Computed values

MnCo (Pm-3m) | r2SCAN meta-GGA | density of states within about 0.2 eV of the Fermi energy: 0.747 states/eV per atom | Fermi velocity averaged over the Fermi surface: 3.526 10⁵ m/s | spin polarization near the Fermi level: 84.07 % | max. atomic spin moment m$_{s}$: 3.072 Bohr magnetons
NbCsNa$_{2}$O$_{4}$ (I-42m) | DFT-LDA | mean electronic dielectric constant ε$_{∞}$: 3.015 | long-wavelength refractive index n$_{∞}$ averaged over polarisation directions: 1.736 | n$_{e}$ − n$_{o}$: 0.017
ordered CdS$_{0.2}$Te$_{0.8}$ (R3m), -0.8% uniaxial strain along [1-100] | r2SCAN meta-GGA | strain energy: 0.267 meV per atom | uniaxial stress (+ tensile, − compressive): -0.321 GPa
chromium monophosphide (I4$_{1}$md), on the lattice of VP | PBEsol+SOC | density of states within about 0.2 eV of the Fermi energy: 0.911 states/eV per atom | max. atomic spin moment m$_{s}$: 0.490 Bohr magnetons | magnitude of the largest atomic orbital magnetic moment: 0.001 Bohr magnetons
IrLiAs$_{2}$O$_{6}$ (R3) | r²SCAN+rVV10 | cell volume per atom: 11.5 A^3/atom
Tl2ZrCl4Br2 (C2/m) | r2SCAN meta-GGA | lattice constant a: 12.80 Å | lattice parameter b: 7.132 Å | mass density: 4.863 g cm⁻³ | average distance from each atom to its closest neighbor: 2.703 Å | cell angle beta (conventional cell): 124.7 degrees | mean shortest distance from Br to any other atom: 2.646 Å
MgZn2O3 (P-4m2) | PET-OMAD-S (machine-learned potential) | cell volume per atom: 11.9 A^3/atom
YHTe$_{2}$ (P2$_{1}$/m) | r²SCAN+D3(BJ) | cell volume per atom: 29.5 A^3/atom
AlInScN$_{3}$ (P3m1) | DFT (PBEsol) | long-wavelength refractive index n$_{∞}$ averaged over polarisation directions: 2.868 | n$_{e}$ − n$_{o}$: -0.005
SrMgCu2Zn2 (P-3m1) | r2SCAN meta-GGA | cell volume per atom: 19.4 A^3/atom
ordered In$_{0.2}$Ga$_{0.8}$As$_{0.8}$Sb$_{0.2}$ (Imm2) | B3LYP | theoretical lowest direct bandgap: 0.831 eV
AlSr$_{3}$O (Pm-3m) | DFT (PBEsol) | bulk modulus K: 43 GPa
AgCuHgPbTe4 (I-4), on the lattice of AgCuHgGeTe4 | rev-vdW-DF2 | theoretical band gap: 0.00 eV
SnZnAg$_{2}$Te$_{4}$ (I-42m) | r²SCAN+D3(BJ)-ATM | theoretical band gap: 0.00 eV
ScKO$_{2}$ (P6$_{3}$/mmc) | r2SCAN meta-GGA | cell volume per atom: 13.6 A^3/atom
Cu2ZnSnSe2Te2 (Fmm2) | HSE06 hybrid DFT | cell volume per atom: 26.2 A^3/atom
HfNbMo2 (P4/mmm) | PET-OMAD-S (machine-learned potential) (remark: without LO-TO splitting) | highest optical phonon frequency at Γ: 228 cm⁻¹
zinc tantalate (Imm2) | HSE06 hybrid DFT | theoretical lowest direct bandgap: 4.533 eV [experiment: ZnTa2O6 (Pbcn): band gap = 4.36 eV]
Hg$_{2}$Cd$_{4}$S$_{3}$Te$_{3}$ (Cm) | HISS | hole effective mass (harmonic mean over directions): 0.270 m_0
IrRhZnGa (F-43m), -3% biaxial strain in the (110) plane | optB86b-vdW | cell volume per atom: 13.2 A^3/atom
Ga$_{2}$Ni$_{3}$Y (Cmmm) | PET-OMat-S (machine-learned potential) | frequency of the lowest Γ-point optical mode (negative values denote imaginary frequencies): 92.00 cm⁻¹
Zn5Ag3Al4 (Cm) | PBEsol+D3(BJ) | density of states within about 0.4 eV of the Fermi energy: 0.257 states/eV per atom
AuCo$_{7}$ (Fm-3m) | r²SCAN+rVV10 | density of states within about 0.2 eV of the Fermi energy: 0.969 states/eV per atom | spin polarization near the Fermi level: -72.84 % | max. atomic spin moment m$_{s}$: 1.962 Bohr magnetons
TlRbCs$_{2}$Cl$_{4}$ (I4/mmm), +2% uniaxial strain along [001], other dimensions held | PBEsol+D3(BJ) | strain energy: 1.952 meV per atom | uniaxial stress (+ tensile, − compressive): 0.847 GPa
Rb6Cl2IBr3 (C2) | r2SCAN meta-GGA | mass density: 3.190 g cm⁻³ | average distance from each atom to its closest neighbor: 3.377 Å | lattice constant a: 8.472 Å | lattice parameter b: 14.66 Å | c-axis length: 8.467 Å | cell angle beta (conventional cell): 109.8 degrees
RuZr$_{2}$ (P-3m1), on the lattice of Ta2Ru | AM05 | density of states within about 0.2 eV of the Fermi energy: 1.071 states/eV per atom
ordered W$_{0.5}$Mo$_{0.5}$S$_{2}$ (Amm2) | optB88-vdW | enthalpy of formation: -1.10 eV/atom
Nb$_{2}$TiBaO$_{8}$ (P-3m1), -1.5% uniaxial strain along [11-20] | DFT (PBEsol) | theoretical lowest direct bandgap: 2.965 eV
alpha-iron disilicide, -1.6% biaxial strain in the (001) plane | PET-OMat-S (machine-learned potential) (remark: without LO-TO splitting) | highest optical phonon frequency at Γ: 538 cm⁻¹
half-Heusler ScPtSb (F-43m) | DFT (PBEsol) | Voigt–Reuss–Hill shear modulus: 59.03 GPa | Young's modulus E in the Hill approximation: 153.1 GPa | C$_{11}$: 190.2 GPa | C$_{12}$: 93.40 GPa | C$_{44}$: 67.39 GPa | ν$_{VRH}$: 0.297
RbLiI2O6 (Pm) | DFT (PBEsol) | theoretical lowest direct bandgap: 2.682 eV
PtCuS2 (Pmna) | r2SCAN meta-GGA | density of states within about 0.2 eV of the Fermi energy: 0.299 states/eV per atom